Computed values

DFT-r2SCAN predicts that In2Al2N3As (space group Pm) has an electronic DOS in a window of about ±0.4 eV centered on the Fermi energy of 0.094 states/eV per atom.
DFT-HSE06 predicts that La at the Yb position in B1 YbAs (1 of 16 replaced) has an electronic DOS in a window of about ±0.4 eV centered on the Fermi energy of 1.003 states/eV per atom.
AM05 predicts that Ca at the Mg position (next to 3 Ni and 5 Rh) in Mg4Rh3Ni (space group R-3m) (1 of 16 replaced) has an electronic DOS in a window of about ±0.4 eV centered on the Fermi energy of 0.647 states/eV per atom.
rev-vdW-DF2 predicts that Bi at the Zr position in ZrWMo2S8 (space group P3m1) (1 of 4 replaced) has an electronic DOS in a window of about ±0.4 eV centered on the Fermi energy of 0.147 states/eV per atom.
vdW-DF3-opt2 predicts that Pb at the Ge position in CaPtGeSi2 (space group I4mm) (1 of 9 replaced) has an electronic DOS in a window of about ±0.4 eV centered on the Fermi energy of 0.298 states/eV per atom.
MS-PBEl predicts that AgCu2Al (space group P4mm) has an electronic DOS in a window of about ±0.4 eV centered on the Fermi energy of 0.265 states/eV per atom.
rMS-RPBEl gives Ir at the Pt position (site 3 of 5) in Mn3Pt12Ga (space group P4/mmm) (Ir doping level: 8.33%) an electronic DOS in a window of about ±0.4 eV centered on the Fermi energy of 0.676 states/eV per atom, a spin polarization near the Fermi level of 25.46 %, a net magnetic moment of the simulation cell (spin only) of 12.41 Bohr magnetons and a largest on-site spin moment of 3.908 Bohr magnetons.
N12 predicts that UReB4 (space group Cmmm) has an electronic DOS in a window of about ±0.4 eV centered on the Fermi energy of 0.774 states/eV per atom.
DFT-HSE06 predicts that neutral Pt on the As site in LaPtAs (space group P6_3/mmc) (36-atom simulation cell) has an electronic DOS in a window of about ±0.4 eV centered on the Fermi energy of 0.206 states/eV per atom.
DFT-r2SCAN predicts that neutral Sb on the In site (3-fold site) in InAlNSb (space group P3m1) (32-atom simulation cell) has an electronic DOS in a window of about ±0.4 eV centered on the Fermi energy of 0.154 states/eV per atom.
MS0 gives Nb at the Ta position in TaWSi (space group Pnma) (1 of 8 replaced) an electronic DOS in a window of about ±0.4 eV centered on the Fermi energy of 0.585 states/eV per atom.
DFT-r2SCAN predicts that A15 Ti3Au (remark: doubtful: the average over energy may be far from the value at the Fermi level itself, and can even change the other way) has an electronic DOS in a window of about ±0.4 eV centered on the Fermi energy of 1.002 states/eV per atom.
DFT (LDA) gives PuOsB4 (space group Cmmm) (remark: not the ground state) an electronic DOS in a window of about ±0.4 eV centered on the Fermi energy of 0.891 states/eV per atom, a spin polarization near the Fermi level of 71.36 % and a largest on-site spin moment of 4.083 Bohr magnetons.
DFT-HSE06 predicts that W3SnS4Se4 (space group Pm) has an electronic DOS in a window of about ±0.4 eV centered on the Fermi energy of 0.155 states/eV per atom.
DFT-PBEsol predicts that Ga substituting for Al (site 1 of 3) in MgLa2Zn3Al4 (space group C222) (1 in 12) has an electronic DOS in a window of about ±0.4 eV centered on the Fermi energy of 0.339 states/eV per atom.
DFT-PBEsol gives Pt at the Ag position in PdAu4Ag4 (space group I4/mmm) (1 of 12 replaced) an electronic DOS in a window of about ±0.4 eV centered on the Fermi energy of 0.309 states/eV per atom.